Computed values

Within PET-OMat-S (machine-learned potential), Ca2Ge [Fm-3m] (+4.5% biaxial strain in the (001) plane, other dimensions held) is found to have a strain energy per atom of 32.21 meV/atom and a mean biaxial stress (tension positive) of 3.437 GPa. Within DFT-PBE, monoclinic ordered Nb0.25Ta0.75P [Pm] is found to have a theoretical electronic band gap of 0.0 eV. trigonal Ge3S2Se [P-3m1] was studied in PET-MAD-S 1.6 (machine-learned potential) (remark: without LO-TO splitting), where its ω_max(Γ) equals 230 cm^-1. Within DFT-PBE, monoclinic AlCu2Ni [P2/m] (-0.5% (001) biaxial strain) (remark: doubtful) is found to have a lattice strain perpendicular to the (001) planes of 0.360 %.